{"formula": "a free-standing (110) film of 8 cation layers cut from monoclinic (P21/c) Hf0.5Zr0.5O2", "case": "Hf and Zr in alternate planes, with 1 HCl taken up on each face per 38 Å² cell", "xc": "one-shot HSE06 on r2SCAN+rVV10 orbitals and geometries", "remark": "this method missed its lab check; sensitive to the arrangement of H; the k-mesh can miss a band edge", "bulk-referenced IP of the surface with the higher vacuum energy [eV]": 8.95, "bulk-based ionization potential (IP) of the surface with lower E_vac [eV]": 8.82}
{"formula": "freestanding (001)-oriented tetragonal HfO2 (P42/nmc) thin film with a thickness of 2 cation layers", "case": "indexed with a = 3.6 Å, b = 3.6 Å, c = 5.2 Å, coverage of 2 H2O per 25 Å² on each surface", "xc": "one-shot HSE06 on r2SCAN+rVV10 orbitals and geometries", "remark": "not checked against measurements; it may have no barrier to the lower form; sensitive to the arrangement of H; only metastable; the k-mesh can miss a band edge", "ionization energy of the surface with the higher vacuum level [eV]": 6.39, "ionization energy of the surface with the lower vacuum level [eV]": 5.90, "electron affinity E_ea of the termination with the higher vacuum energy [eV]": 1.07, "lower-vacuum-level-side electron affinity [eV]": 0.58}
{"formula": "a free-standing (001) film of 6 cation layers cut from antipolar orthorhombic (Pbca) ZrO2", "case": "indexed on a 10.1 × 5.3 × 5.1 Å cell, bare, doped with 1 Si for Zr per 53 Å² cell, dopants in the middle layers", "xc": "one-shot HSE06 on r2SCAN+rVV10 orbitals and geometries", "remark": "not checked against measurements; the k-mesh can miss a band edge", "ionization energy of the surface with the higher vacuum level [eV]": 7.68, "ionization energy of the surface with the lower vacuum level [eV]": 7.43, "electron affinity E_ea of the termination with the higher vacuum energy [eV]": 2.69, "lower-vacuum-level-side electron affinity [eV]": 2.43, "calculated E_g (counting any surface states) [eV]": 5.0}
{"formula": "freestanding (101)-oriented tetragonal Hf0.5Zr0.5O2 (P42/nmc) thin film with a thickness of 6 cation layers", "case": "indexed on a 3.6 × 3.6 × 5.2 Å cell, Hf and Zr in alternate planes, with 2 H2O taken up on each face, doped with 2 Gd for Hf and 1 O vacancy per 45 Å² cell, dopants in the second cation layer at the face with the higher vacuum level before doping", "xc": "r2SCAN+rVV10", "remark": "not checked against measurements; includes a lasting rearrangement of the host; includes a move of the O vacancy to the surface; sensitive to the arrangement of H; the k-mesh can miss a band edge; 4f levels left out", "ionization energy of the face with the higher pre-doping vacuum level [eV]": 5.46, "IP (face with the lower vacuum level prior to doping) [eV]": 6.91, "EA, face with the higher undoped vacuum level [eV]": 1.36, "EA of the face with the lower vacuum level before doping [eV]": 2.80, "calculated E_g (counting any surface states) [eV]": 4.1}
{"formula": "free-standing α-PbO2-type (Pbcn) GeO2(100) slab with 6 cation layers", "case": "indexed with a = 4.3 Å, b = 5.3 Å, c = 4.8 Å, coverage of 3 H2O per 25 Å² on each surface", "xc": "one-shot HSE06 on r2SCAN+rVV10 orbitals and geometries", "remark": "not checked against measurements; some molecules are loosely bound and turn easily; sensitive to the arrangement of H; the k-mesh can miss a band edge", "ionization energy of the surface with the higher vacuum level [eV]": 8.36, "ionization energy of the surface with the lower vacuum level [eV]": 8.27, "electron affinity E_ea of the termination with the higher vacuum energy [eV]": 3.76, "lower-vacuum-level-side electron affinity [eV]": 3.67, "calculated E_g (counting any surface states) [eV]": 4.6}
{"formula": "free-standing ZrO2 slab (parent phase: antipolar orthorhombic Pbca, orientation: (001), cation layers: 6)", "case": "indexed on a 10.1 × 5.3 × 5.1 Å cell, bare, doped with 2 N for O and 1 O vacancy per 53 Å² cell, dopants in the outermost cation layer", "xc": "one-shot HSE06 on r2SCAN+rVV10 orbitals and geometries", "remark": "not checked against measurements; includes a lasting rearrangement of the host; the k-mesh can miss a band edge", "IP (surface near the dopants) [eV]": 7.27, "E_vac − E_VBM at the far surface [eV]": 6.94, "electron affinity (E_vac − E_C), near-dopant face [eV]": 2.99, "EA (far face) [eV]": 2.66, "calculated E_g (counting any surface states) [eV]": 4.3}
{"formula": "a free-standing (110) film of 10 cation layers cut from zinc blende (F-43m) ZnO", "case": "indexed on a 4.5 × 4.5 × 4.5 Å cell, 2×2 cell, with 3 HF taken up on each face per 58 Å² cell", "xc": "one-shot HSE06 on r2SCAN+rVV10 orbitals and geometries", "remark": "this method missed its lab check; sensitive to the arrangement of H; the k-mesh can miss a band edge", "mean bulk-based ionization potential (IP) of the top and bottom surfaces [eV]": 7.53}
{"formula": "freestanding (111)-oriented ZrO2 thin film 6 cation layers thick, cut from the ferroelectric orthorhombic Pca2_1 phase", "case": "P_s ∥ c, OH⁻-covered positive face and H⁺-covered negative face (1 each), 2 Al on Zr and 1 V_O per 46 Å² cell, dopants in the surface cation layer under the H⁺", "xc": "r2SCAN+rVV10", "remark": "not checked against measurements; includes a lasting rearrangement of the host; sensitive to the arrangement of H; the k-mesh can miss a band edge", "IE (positive polar face) [eV]": 6.53, "IP (P⁻ surface) [eV]": 6.98, "electron affinity of the positive polar surface [eV]": 2.60, "P− surface electron affinity [eV]": 3.06, "calculated E_g (counting any surface states) [eV]": 3.9}
{"formula": "freestanding (111)-oriented HfO2 thin film 6 cation layers thick, cut from the ferroelectric orthorhombic Pca2_1 phase", "case": "polar axis c, 1 OH⁻ on the positive face and 1 H⁺ on the negative face, with 2 Al for Hf and 1 O vacancy per 45 Å² cell, dopants in the outermost cation layer at the positive face", "xc": "one-shot HSE06 on r2SCAN+rVV10 orbitals and geometries", "remark": "not checked against measurements; includes a lasting rearrangement of the host; sensitive to the arrangement of H; the k-mesh can miss a band edge", "IE (positive polar face) [eV]": 7.72, "IP (P⁻ surface) [eV]": 6.88, "electron affinity of the positive polar surface [eV]": 1.91, "P− surface electron affinity [eV]": 1.07, "calculated E_g (counting any surface states) [eV]": 5.8}
{"formula": "freestanding (100)-oriented HfO2 thin film 6 cation layers thick, cut from the ferroelectric orthorhombic Pca2_1 phase", "case": "c-polar, 1×2 surface cell (51 Å²), clean faces, 1 Ta_Hf + 1 N_O, both at the second cation layer", "xc": "r2SCAN+rVV10", "remark": "not checked against measurements; the doped film is only metastable; the k-mesh can miss a band edge", "IP (surface near the dopants) [eV]": 7.55, "E_vac − E_VBM at the far surface [eV]": 7.67, "electron affinity (E_vac − E_C), near-dopant face [eV]": 3.56, "EA (far face) [eV]": 3.68, "calculated E_g (counting any surface states) [eV]": 4.0}
{"formula": "freestanding (101)-oriented tetragonal ZrO2 (P42/nmc) thin film with a thickness of 6 cation layers", "case": "3.6 × 3.6 × 5.2 Å cell setting, adsorbate-free, 2 Zr-site Sm dopant(s) and 1 vacant O site(s) per 45 Å² cell, dopants at mid-thickness", "xc": "one-shot HSE06 on r2SCAN+rVV10 orbitals and geometries", "remark": "not checked against measurements; the doped film is only metastable; the k-mesh can miss a band edge; 4f levels left out", "ionization energy of the surface with the higher vacuum level [eV]": 7.90, "ionization energy of the surface with the lower vacuum level [eV]": 7.85, "electron affinity E_ea of the termination with the higher vacuum energy [eV]": 2.47, "lower-vacuum-level-side electron affinity [eV]": 2.42, "calculated E_g (counting any surface states) [eV]": 5.4}
{"formula": "(100)-oriented freestanding β-Ga2O3 (C2/m) film 6 cation layers thick", "case": "indexed on a 12.2 × 3.0 × 5.8 Å cell, 2×1 cell, bare, doped with 1 Mg for Ga and 1 interstitial H per 35 Å² cell, dopants in the outermost cation layer", "xc": "one-shot HSE06 on r2SCAN+rVV10 orbitals and geometries", "remark": "not checked against measurements; the k-mesh can miss a band edge", "IP (surface near the dopants) [eV]": 7.03, "E_vac − E_VBM at the far surface [eV]": 8.12, "electron affinity (E_vac − E_C), near-dopant face [eV]": 2.97, "EA (far face) [eV]": 4.07, "calculated E_g (counting any surface states) [eV]": 4.0}
{"formula": "a free-standing (100) film of 6 cation layers cut from polar orthorhombic (Pca21) HfO2", "case": "polar axis c, 1×2 cell, bare, doped with 1 Nb for Hf and 1 N for O per 51 Å² cell, dopants in the middle layers", "xc": "r2SCAN+rVV10", "remark": "not checked against measurements; the doped film is only metastable; the k-mesh can miss a band edge", "ionization energy of the surface with the higher vacuum level [eV]": 7.67, "ionization energy of the surface with the lower vacuum level [eV]": 7.56, "electron affinity E_ea of the termination with the higher vacuum energy [eV]": 4.32, "lower-vacuum-level-side electron affinity [eV]": 4.20, "calculated E_g (counting any surface states) [eV]": 3.4}
{"formula": "freestanding (101)-oriented tetragonal Hf0.5Zr0.5O2 (P42/nmc) thin film with a thickness of 6 cation layers", "case": "indexed on a 3.6 × 3.6 × 5.2 Å cell, Hf and Zr in alternate planes, 1×2 cell, bare, doped with 2 La for Hf and 1 O vacancy per 90 Å² cell, dopants in the second cation layer at the face with the lower vacuum level before doping", "xc": "r2SCAN+rVV10", "remark": "not checked against measurements; the k-mesh can miss a band edge", "ionization energy of the face with the higher pre-doping vacuum level [eV]": 7.29, "IP (face with the lower vacuum level prior to doping) [eV]": 6.41, "EA, face with the higher undoped vacuum level [eV]": 3.28, "EA of the face with the lower vacuum level before doping [eV]": 2.40, "calculated E_g (counting any surface states) [eV]": 4.0}
{"formula": "free-standing (11-20) La2O3 slab (hexagonal, P-3m1) comprising 8 cation layers", "case": "indexed with a = 3.9 Å, b = 3.9 Å, c = 6.1 Å, coverage of 4 H2O per 41 Å² on each surface", "xc": "r2SCAN+rVV10", "remark": "not checked against measurements; some molecules are loosely bound and turn easily; sensitive to the arrangement of H; the k-mesh can miss a band edge", "ionization energy of the surface with the higher vacuum level [eV]": 5.62, "ionization energy of the surface with the lower vacuum level [eV]": 5.44, "electron affinity E_ea of the termination with the higher vacuum energy [eV]": 1.36, "lower-vacuum-level-side electron affinity [eV]": 1.18, "calculated E_g (counting any surface states) [eV]": 4.3}
{"formula": "unsupported (0001) nanosheet of 10 cation layers taken from the wurtzite polymorph of GaN (P6_3mc)", "case": "(2×2) cell, OH⁻(ads) on the (+) face, H⁺(ads) on the (−) face, 3 of each per 35 Å²", "xc": "one-shot HSE06 on r2SCAN+rVV10 orbitals and geometries", "remark": "not checked against measurements; sensitive to the arrangement of H; the k-mesh can miss a band edge", "IE (positive polar face) [eV]": 5.69, "electron affinity of the positive polar surface [eV]": 2.81}